Computed values

| formula | symmetry | case | theory | result | experimental value |
|---|---|---|---|---|---|
| chalcopyrite zinc tin diphosphide | - | (110) facet, film 6.0 angstroms in thickness | HSE06@PBE | electron affinity 4.94 eV | ZnSnP2 (chalcopyrite, I-42d): electron affinity = 4.25 eV |
| titanium tin selenide TiSn2Se6 | P-3m1, No. 164 | neutral Sn on the Ti site (Sn_Ti), 36-atom host supercell, chemical potentials taken from the elemental phases | PBE+D3(BJ) | formation energy 2.20 eV | - |
| indium gallium aluminum nitride InGa4AlN6 | Cm, No. 8 | (010) facet, film 4.9 angstroms in thickness | r2SCAN+D3(BJ)-ATM | ionization energy 5.90 eV | - |
| ordered In0.5GaAl0.5O3 | R3, No. 146 | - | PBEsol | lattice constant a 5.088 Å; lattice constant c 13.48 Å | - |
| ordered AlP0.2As0.8 | Imm2, No. 44 | - | PET-OMat-S (machine-learned potential) | bulk modulus 70 GPa | - |
| BiGaO3 | R32 | - | PBE | mean electron effective mass 0.45 m_e | - |
| columbium (Nb) | - | neutral vacancy (Va_Nb), 32-atom host supercell, chemical potentials taken from the elemental phases | MACE-MPA-0 (machine-learned potential) | formation energy 2.69 eV | Nb (bcc, Im-3m): vacancy formation energy = 2.5 eV |
| AlNb3CN3 | Pmm2, No. 25 | C-site P (P_C), site fraction 1/4 | PBE | density of states within about 0.4 eV of the Fermi level 0.361 states/eV per atom | - |